Computed values

crystal	symmetry	case	theory	result	observed
MgYPt4Al2	R-3m	-	HSE06	calculated band gap 0.0 eV	-
La₅YIn₆(0 0 1) slab	Immm	8.2 Å film	HSE06	calculated band gap 0.0 eV	-
NaGeP	P3m1	neutral Ge-on-P antisite, 72-atom cell	r2SCAN	net spin moment of the cell 1 μB; largest spin moment on one atom 0.130 μB	-
Ba₂Ag₃GaAl₄	P-4m2	Mg_Ag (4-fold site), 8.33% Mg	PBEsol	density of states within about 0.4 eV of the Fermi level 0.567 states/eV per atom	-
TiSn₃S₇Te	P3m1	Cl_S (site 2 of 7), 1 in 21	r²SCAN+D3(BJ)	lattice constant a 3.658 Å; lattice constant c 24.15 Å; mean distance from the doped site to its 3 nearest neighbours 2.734 Å; change in volume per atom 0.631 %	-
Sc5Ru4In	P4/mmm	(101) surface, 6.3 Å film	PBEsol	calculated band gap 0.0 eV	-
Sn2NiF6	P-3	-	LDA+U	net magnetic moment 0.2 μB/atom	-
Ag₇Cu₂	R-3	neutral V_Ag (next to 6 Ag and 6 Cu), 36-atom cell, Cu-rich	r2SCAN	formation energy 1.0 eV	-
Gd2S3-type Y₂O₃(0 0 1) slab	-	19.2 Å film	HSEsol	calculated smallest direct gap 3.782 eV	bulk Y2O3 (Ia-3): band gap = 5.6 eV (approximate value)
WCoNi	C2	-	PBEsol	volume 12 Å³/atom	-
Ga₆Al₂NP₇	Cm	neutral V_Al (site 2 of 2), 48-atom cell, from the pure elements	r2SCAN	formation energy 5.2 eV	-
Zn₃Ta₂O₈	C2/c	Lu_Ta, 1 in 4	LDA	net spin moment of the cell 1.997 μB; largest spin moment on one atom 0.321 μB	-